Simulation summary

According to r²SCAN, a Ga atom (bonded to 4 O; 2.87 Å from the defect) at interstitial H (charge +1; as a hydroxyl; nearest metals Zn at 2.5 Å, In at 2.6 Å, In at 2.6 Å, In at 2.7 Å and Ga at 2.9 Å) in low-density amorphous InGaZnO$_4$ (5.53 g/cm³) (remark: such values missed their lab check; a learned potential made the glass) has a C_Q(⁷¹Ga) of 15.2 MHz and a quadrupolar asymmetry parameter η$_Q$ of 0.65.